DFT results

[r2SCAN meta-GGA] nitrogen-on-oxygen substitutional defect in InGaZnO4 (amorphous, 270 K/ps cooling), O site with bonds of 1.84 Å to Ga, 1.98 and 2.15 Å to Zn and 2.20 Å to In before substitution (remark: a learned potential made the glass; not checked against measurements, and a related check on crystals missed; one site in one model): incorporation energy of ½N2 into the O vacancy (initial charge 0, final charge -1, Fermi energy at the CBM, negative if exothermic) = -0.07 eV, incorporation energy of ½N2 into the O vacancy (initial charge +2, final charge -1, Fermi energy at the CBM, negative if exothermic) = -0.30 eV
[ωB97X-D3(BJ)] gaseous VOBr3⁺, doublet, cation of: tribromooxovanadium: V–O distance = 1.517 Å, length of the shortest bond between central V and ligand Br = 2.214 Å, maximum centre-to-ligand V–Br distance = 2.330 Å, minimum Br-V-Br angle = 79 degrees, widest angle at vanadium between two V–Br bonds = 119 degrees, smallest Br–V–O bond angle = 111 degrees
[RPA+rSE@PBEsol//r2SCAN+rVV10] SiH4 on an initially clean (10-10) surface of AlN, molecular adsorption, coverage 1.08 nm⁻² (remark: not checked against measurements; at best metastable, as a reacted form is lower in r2SCAN+rVV10): E_ads (negative for stable adsorption) = -0.52 eV
[harmonic transition-state theory on r2SCAN+rVV10//rev-vdW-DF2] surface reaction Al(C2H5)3Cl* + NiCl* ⟶ Al(C2H5)2Cl* + Ni(C2H5)Cl* on the Al/Ni-terminated NiAl(110) slab (remark: the same calculation in rev-vdW-DF2 missed its lab check on barriers; only an estimate, as no saddle converged): log10 of the forward rate coefficient in s⁻¹ per surface site at 200 °C, for unit coverages of the reactants = 13.0, log10 of the forward rate coefficient in s⁻¹ per surface site at 300 °C, for unit coverages of the reactants = 13.1, log10 of the forward rate coefficient in s⁻¹ per surface site at 400 °C, for unit coverages of the reactants = 13.1, log10 of the reverse rate constant in s⁻¹ at 300 °C, per site at unit coverages = 2.6
[PBE0-D3(BJ)/SMD//B3LYP-D4] breaking of the Nb-O bond in a cluster model of Nb2O5, NbO(OH)2-ONbO(OH)2, by HF with H3O⁺ participation in the aqueous phase, explicit solvation by 3 extra waters, 1 molar etchant in preassociated form, bond from metal to entering group formed first (remark: this method missed its lab check; includes the metal's uptake of water; the metal may hold too few waters; forms with a further bridge, which can be much lower, were left out): Gibbs free energy of the reactant complex relative to the separated reactants at 25 °C = -14.2 kJ mol⁻¹, ΔG_TS1 referenced to the separate reactants (Nb–F bond making and H transfer, T = 25 °C) = 14.4 kJ mol⁻¹, ΔG(INT) relative to isolated reactants (bond unbroken, new metal-bound group other than H₂O, T = 25 °C) = -38.9 kJ mol⁻¹, ΔG(isolated reactants → transition state 2) for cleavage of the Nb–O bond at 25 °C = -13.5 kJ mol⁻¹, ΔG of the product complex vs. separated reactants (25 °C) = -34.7 kJ mol⁻¹
[rev-vdW-DF2] Al/Co-terminated CoAl(110) with adsorbed CH3N(CH3)CH2CHN(CH3)CH3: shortest N–Al bond length between adsorbate and surface = 2.09 Å, shortest C–Co bond length between adsorbate and surface = 2.06 Å, shortest C–Al bond length between adsorbate and surface = 2.46 Å, shortest H–Co bond length between adsorbate and surface = 1.70 Å, largest C-N bond length inside the adsorbate = 1.53 Å, d(C–H) in the adsorbate = 1.19 Å
[r2SCAN meta-GGA] amorphous phase of In-Ga-Zn-O with 10:1:1 cation stoichiometry, In atom (bonded to 7 O; to 5 O without the defect; 3.96 Å from the defect) at an O vacancy holding two H (charge 0; as two H on metals; the missing O was bonded to 3 In and 1 Zn; nearest metals In at 2.1 Å, In at 2.2 Å, Zn at 2.3 Å, In at 3.1 Å and In at 3.2 Å) (remark: not checked against measurements; a learned potential made the glass; with the core hole its sign may differ): initial-state In 1s core-level binding energy shift relative to the In average in the defect-free film = -0.14 eV, initial-state In 1s core-level shift (CLS) from the same atom's binding energy in the pristine structure = -0.44 eV
[ωB97M-V/SMD//B3LYP-D4] F⁻-assisted hydrolysis of the Si–N bond in the silicon nitride cluster model Si(NH2)3-NHSiH3 in aqueous solution, microsolvated by 3 extra waters, 1 mol/L etchant, associative route (remark: this method missed its lab check): relative electronic energy of the pre-reactive complex (separated reactants set to zero) = -46.3 kJ mol⁻¹, electronic energy of TS1 (Si–O bond formation and 2 H transfers) relative to the separated reactants = 29.6 kJ mol⁻¹, ΔE_elec of the first intermediate (adduct) vs. separated reactants = -56.7 kJ mol⁻¹, electronic energy ΔE of the second TS (transfer of H) measured from the separated reactants = -13.6 kJ mol⁻¹, Eel(INT2, adduct) − Eel(separated reactants) = -23.2 kJ mol⁻¹, ΔE(TS3, H transfer) relative to isolated reactants = -20.8 kJ mol⁻¹
[ωB97M-V//ωB97X-D3(BJ)] the gas-phase oxidative addition MoCp2 + SiH2Cl2 → Mo(SiH2Cl)Cp2Cl (remark: this method missed its lab check on activation energies): ΔH‡(298 K) relative to separated reactants on the triplet surface = -2.1 kJ mol⁻¹
[LC-ωPBE-D3(BJ)/SMD//B3LYP-D4 with no outer waters and a literature proton hydration energy] solution-phase equilibrium [Ce(C2H3O2)(H2O)7]²⁺ ⇌ [Ce(C2H3O2)(OH)(H2O)5]⁺ + H⁺ + H2O (solvent: water), ligand, in any protonation state: acetate (remark: the same calculation in ωB97M-V/SMD missed its lab check; the method's mean absolute error on like measurements is 4.1 log units): pKa value at 25 °C = 9.7
[r2SCAN+rVV10//rev-vdW-DF2] the reaction Ti(NH)Cl3* → Ti(NH)Cl2* + Cl* on N/Ti-terminated TiN(100) (remark: the same calculation in rev-vdW-DF2 missed its lab check): barrier height from the adsorbed reactant to the transition state = 0.92 eV
[DLPNO-CCSD(T)/CBS//B3LYP-D4 plus ωB97M-V/SMD solvation with no outer waters and a literature proton hydration energy] aqueous equilibrium [CrO2Cl(OH)] + Cl⁻ + H2O + H⁺ ⇌ [CrO2Cl2(H2O)2] (remark: not checked against measurements, and ωB97M-V/SMD's mean absolute error on binding constants is 8.1 log units; a large T1 diagnostic): decadic logarithm of Keq at 25 °C = 3.2
[r2SCAN meta-GGA] hexagonal Ru [No. 194], stretched along [2-1-10] with all other stress components relaxed to a constant 2 GPa hydrostatic tension, stress and strain in excess of their hydrostatic values: true stress at 1% tensile strain = 4.77 GPa, true stress at 2.5% tensile strain = 11.2 GPa, true stress at 5% tensile strain = 19.9 GPa, true stress at 7.5% tensile strain = 25.9 GPa, true stress at 10% tensile strain = 29.4 GPa, true stress at 12.5% tensile strain = 30.2 GPa
[B3LYP-D4/C-PCM] the third transition state in the aqueous oxidation of the Si-Si bond of SiH2-SiH2 in the ring SiH2(SiH2)3 (a cluster model of amorphous silicon) by HO2⁻, 3 further explicit waters, etchant at 1 mol/L, multistep oxidation; at this point: Si-O forms and O-O breaks: length of the Si–Si bond to the leaving group = 4.338 Å, magnitude of the imaginary frequency ν‡ = 498 cm⁻¹, internuclear distance of the nascent Si–O bond = 2.623 Å, ∠(incoming group···central atom–leaving group) = 32 degrees
[r2SCAN+rVV10] SiH2Cl2 on an initially clean (110) surface of RuAl, molecular adsorption, coverage 1.00 nm⁻² (remark: at best metastable, as a reacted form is lower in r2SCAN+rVV10): shortest bond from adsorbate Cl to surface Ru = 2.61 Å, largest change in Si–Cl bond distance upon adsorption = 0.020 Å, largest change in Si–H bond distance upon adsorption = 0.001 Å
[a collision-limit estimate on CCSD(T)//PBE0-D3(BJ)] gas-phase reaction LaCl2(SMe) → LaCl2 + SMe (remark: not checked against measurements): log10 of an upper bound on the high-pressure rate constant in s⁻¹ at 200 °C = -22.0, log10 of an upper bound on the high-pressure rate constant in s⁻¹ at 300 °C = -15.0, log10 of an upper bound on the high-pressure rate constant in s⁻¹ at 400 °C = -10.1
[r2SCAN meta-GGA] polar orthorhombic Hf0.5Zr0.5O2 (S.G. 29, Pca21), 1.56% O site vacancies, uncompensated, fully relaxed, one Hf16Zr16O63 special quasirandom structure (SQS), single-domain, x_1 along the long axis and x_3 along P, with P referenced to fluorite (remark: not checked against measurements): stiffness matrix element C11 = 371 GPa, stiffness matrix element C22 = 395 GPa, stiffness matrix element C33 = 378 GPa, stiffness matrix element C23 = 126 GPa, stiffness matrix element C13 = 108 GPa, stiffness matrix element C12 = 144 GPa
[DFT (PBEsol)] B20 RhSi (remark: not checked against measurements): ρλ at constant λ = 74.9 ×10⁻¹⁶ Ω m²
[scalar-relativistic r2SCAN] an isolated pair of neutral Al and W atoms, lowest electronic state found: excitation energy from the lowest to the next electron configuration found at 0.9 Å = 0.55 eV, excitation energy from the lowest to the next electron configuration found at 1 Å = 0.75 eV, excitation energy from the lowest to the next electron configuration found at 1.1 Å = 0.07 eV, excitation energy from the lowest to the next electron configuration found at 1.2 Å = 0.72 eV, excitation energy from the lowest to the next electron configuration found at 1.5 Å = 0.60 eV, excitation energy from the lowest to the next electron configuration found at 1.6 Å = 0.18 eV
[PBEsol + Boltzmann transport with a constant mean free path] Y5Pd2In4 [Pbam], r2SCAN structure, axes c < a < b (remark: the same calculation in r2SCAN missed its lab check; a component's sign depends on the scattering that is assumed; so anisotropic that a polycrystal's value can lie far from the mean): ordinary low-field Hall coefficient RH for B ∥ a at 295 K (negative for electrons) = -4.95 ×10⁻¹⁰ m³/C, ordinary Hall coefficient R0 at 295 K in a weak field parallel to b (negative for electron-like carriers) = 0.116 ×10⁻¹⁰ m³/C, low-field ordinary Hall coefficient RH at 295 K for B ∥ c = 0.865 ×10⁻¹⁰ m³/C, direction-averaged ordinary low-field Hall coefficient RH at 295 K (negative for electrons) = -1.32 ×10⁻¹⁰ m³/C
[r2SCAN-D4//ωB97X-D3(BJ)] intermediate of the gas-phase oxidative addition Ru(chd)(CO)2 + HCl → RuH(chd)Cl(CO)2, singlet, with both the old and the new bonds; chd: 1,3-cyclohexadiene (remark: not checked against measurements): relative enthalpy ΔH at 298 K (isolated reactants taken as zero) = -36.8 kJ mol⁻¹
[DFT (PBEsol)] hafnium-doped wurtzite Zn0.67Mg0.33O (4.17% of the cation sites) with 4.17% compensating cation vacancies, fully relaxed Zn28Mg16Hf2O48 supercell, one special quasi-random structure (remark: not checked against measurements): static relative permittivity εr normal to c at constant strain = 7.86, εzz (static, z ∥ c) at constant strain = 12.24
[HSE06 hybrid DFT] diamond cubic Si [Fd-3m], Ag on Si's site: ZPL for capture of a valence-band hole (initial charge state -1) = 0.75 eV
[LAK on r2SCAN geometries] amorphous phase of In-Ga-Zn-O with 3:1:2 cation stoichiometry, Zn atom (bonded to 4 O; 3.37 Å from the defect) at interstitial H (charge -1; as H on metal; nearest metals Ga at 1.6 Å, Zn at 2.1 Å, In at 3.1 Å, Zn at 3.2 Å and In at 3.3 Å) (remark: such values missed their lab check; a learned potential made the glass; usually not the lowest form at this charge; includes a lasting rearrangement of the glass): zinc-67 quadrupolar coupling C_Q = 13.3 MHz
[PBE0-D3(BJ)/SMD//B3LYP-D4 with 12 explicit outer waters] reaction [Cu(H2O)6]²⁺ + C2O4²⁻ ⇌ [Cu(C2O4)(H2O)4] + 2 H2O in aqueous solution, ligand, in any protonation state: oxalate (remark: the same calculation in ωB97M-V/SMD missed its lab check; the method's mean absolute error on like measurements is 2.2 log units): log K for binding at 25 °C = 11.2
[PBE0-D3(BJ) on r2SCAN+rVV10 geometries] amorphous-phase GeS2, reaction S-S + HF → S-F + H-S of one molecule with one S-S bond, at one 2.02 Å bond picked for a low product and as typical, with the attacked S bonded to 1 S and 1 Ge, and the leaving S to 1 S and 1 Ge at an angle of 105° to the bond (remark: barely checked against measurements; a learned potential made the glass; probably about 0.2 eV too low, to judge by coupled cluster on molecules): transition-state energy relative to the gas-phase molecule and pristine glass = 2.68 eV, ΔE‡ relative to the molecule's lowest minimum beside the bond = 2.99 eV
[optB88-vdW//rev-vdW-DF2] Al(CH3)3F* + MoF4* → Al(CH3)2F* + Mo(CH3)F4* on Mo(110) (remark: the same calculation in rev-vdW-DF2 missed its lab check): activation energy relative to the separately adsorbed reactants = 1.03 eV
[r2SCAN+rVV10] single Sb atom on free-standing monolayer 1H-WS2 with a V_WS3 vacancy complex (one W and three neighbouring S, cut from the upper face), at its adsorption site for approach from above (remark: this method missed its lab check): height relative to the layer mid-plane (negative below) = 1.80 Å
[B2GP-PLYP-D3(BJ)//ωB97X-D3(BJ)] the gas-phase dissociation TiF2(NH3) → TiF(NH3) + F (remark: not checked against measurements; a ground state's spin is unsure): BDE(0 K) = 6.72 eV
[r2SCAN on r2SCAN+rVV10 geometries] a vacancy of O at the 180° domain wall on (010) in polar orthorhombic (Pca21) HfO2, with the tetragonal pattern reversed and the polar layers in register, which is locally Pbca, charge +2, defect at (0.25, 0.25, 0.25) of the non-polar parent's cell, 4-fold O site, one defect per 53 Å² of wall (remark: not checked against measurements; uncorrected for its images' field, which can attract the wall): absolute energy difference between the two domains = 0.000 eV
[transition-state theory on HSE06-D3(BJ)//r2SCAN+rVV10] clean Si0.75Ge0.25(001) 2x1, reaction SiH4(g) → SiH3* + H* (dissociative adsorption) at the two atoms of one dimer (bare Si and bare Si), 2.41 nm² surface cell (remark: r2SCAN+rVV10 missed its lab check on barriers; one random arrangement of the alloy): log10 of the rate coefficient in s⁻¹ for crossing the barrier out of the adsorbed state at 800 °C = 10.6, log10 of the rate coefficient in s⁻¹ for crossing the barrier out of the adsorbed state at 1000 °C = 10.8
[r2SCAN+rVV10//rev-vdW-DF2] cleavage of chlorine from surface-bound MoCl5, with MoCl4 and Cl both staying adsorbed, on tetragonal MoSi2(112) terminated by silicon (remark: this method puts whole depositions too far uphill): reaction energy for separately adsorbed reactants and products = -0.63 eV